First-principles data

At the DFT (LDA) level, the Al₄AsSb₃(112̄0) surface (space group P3m1, #156) (10.6 Å film) shows an IP of 5.07 eV.
At the DFT (r2SCAN) level, the (010) surface of AgCdGaTe3 (space group Cm) (4.4 Å film) shows an IP of 5.36 eV.
According to hybrid DFT (HSE06), the Cs₂KInCl₆(110) surface (space group Fm3̄m, #225) (15.4 Å film) has an IP of 7.50 eV.
At the HISS level, a slab model of the (010) surface of CaPb₂Te₃ (about 10 Å thick, with Sr for the outermost Ca) shows an IP of 4.72 eV.
According to DFT (r2SCAN), a (101̄0)-oriented surface of cesium calcium iodide (CsCaI₃) (space group R3̄c, #167) (5.0 Å film) has an IP of 6.65 eV.
At the rev-vdW-DF2 level, the (11-20) surface of YSiO (space group R-3m) (3.8 Å film) shows an IP of 3.80 eV.
According to DFT-PBEsol, the (11-20) surface of AlBAs2 (space group R3m) (7.3 Å film) has an IP of 5.17 eV.
According to MS2, the YScN₂(001) surface (space group I4₁/amd, #141) (7.0 Å film) has an IP of 3.35 eV.
At the rVV10 level, an isolated sheet of InGa₅Te₃Se₃ (space group Cm, #8) (2 layers) (remark: doubtful) shows an IP of 5.21 eV.
According to DFT-PBEsol, the Rb₂MgCl₂Br₂(001) surface (space group I4/mmm, #139) (8.4 Å film) has an IP of 6.13 eV.
At the EV93 level, Mg substituting for Sb (5-fold site) in a sheet of InSb2S4F (1 in 8) (remark: doubtful) shows an IP of 5.34 eV.
According to r2SCAN+D3(BJ), a sheet of Sb4S3Se3 (space group Pmc21) (1 layer) (remark: doubtful) has an IP of 5.60 eV.
At the hybrid DFT (HSE06) level, the Al₃AsSb₂(101̄0) surface (space group P6₃mc, #186) (3.7 Å film) shows an IP of 5.59 eV.
At the DFT (r2SCAN) level, the MgNiO₃(0001) surface (space group R3̄, #148) (4.5 Å film) shows an IP of 4.67 eV.
According to DFT-PBEsol, the Be₂HgZn₃S₆(100) surface (space group C2, #5) (11.1 Å film) has an IP of 6.03 eV.
At the TM level, a neutral Te vacancy in a sheet of ZrTeS4 (36-atom cell) shows an IP of 6.39 eV.
According to DFT-PBEsol, a slab model of the (001) surface of cesium borohydride (CsBH₄) (about 14 Å thick (on the ordered crystal's own axes)) has an IP of 6.38 eV.
According to DFT-PBEsol, a sheet of WMoS4 has an IP of 5.86 eV.
At the r2SCAN+rVV10 level, the PdNiF₆(112̄0) surface (space group R3̄, #148) (12.3 Å film) shows an IP of 8.54 eV.
At the MGGAC level, an isolated sheet of Zr₃S₅Te (space group P31m, #157) (2 layers) shows an IP of 6.64 eV.
According to DFT-PBEsol, a (010)-oriented surface of uranium diarsenide (UAs₂) (space group Pnma, #62) (3.8 Å film) has an IP of 5.34 eV.
According to DFT-PBEsol, S substituting for Te (next to 3 Sb) in a sheet of ScSbSe2Te (1 in 6) (remark: doubtful) has an IP of 4.86 eV.
According to HISS, the Y₃CuO₆(110) surface (space group P1̄, #2) (5.8 Å film) has an IP of 7.20 eV.
According to DFT-PBEsol, the Rb₂CaBr₄(001) surface (space group C2/m, #12) (8.1 Å film) has an IP of 5.52 eV.
According to r2SCAN+D3(BJ), an isolated sheet of WMo₄S₅Se₅ (space group Cm, #8) (1 layer) (remark: doubtful) has an IP of 5.82 eV.
At the DFT (LDA) level, the CuCdGaS₃(010) surface (space group Cm, #8) (5.7 Å film) shows an IP of 5.40 eV.
According to DFT (r2SCAN), the (100) surface of Sn4GeTe5 (space group I4) (14.7 Å film) has an IP of 4.49 eV.
At the PBEsol+D3 level, the (11-20) surface of Cd2ZnSe3 (space group P3m1) (4.2 Å film) shows an IP of 5.83 eV.
According to DFT (LDA), the CdHg₄SSe₄(010) surface (space group Imm2, #44) (4.3 Å film) has an IP of 5.59 eV.
According to DFT-PBEsol, an isolated sheet of tungsten ditelluride (WTe₂) has an IP of 4.76 eV.
At the DFT (r2SCAN) level, the Ta₂NbO₆(101) surface (space group P4₂/mnm, #136) (8.6 Å film) shows an IP of 4.95 eV.
At the hybrid DFT (HSE06) level, a (0001)-oriented surface of americium(III) chloride (AmCl₃) (space group P6₃/m, #176) (4.1 Å film) shows an IP of 7.98 eV.